Ga3AlP4 [#215], Pd_Ga, chemically ordered alloy
functional: DFT-r2SCAN
remark: this charge state isn't settled
Bader charge of the Pd atom in charge state +1: 0.01 e
Bader charge of the Pd atom in charge state 0: 0.03 e
Bader charge of the Pd atom in charge state -1: -0.03 e